First-principles data

Within r2SCAN meta-GGA, P migration by the interstitial mechanism in Ti (P63/mmc) (at the highest saddle for diffusion within the (001) plane, P next to 6 Ti, host Ti displaced off the lattice sites) is found to have a minimum P-Ti distance of 2.29 Å, a P offset from the closest perfect-lattice Ti position (a vacancy) of 1.43 Å and a phosphorus hopping distance of 1.64 Å.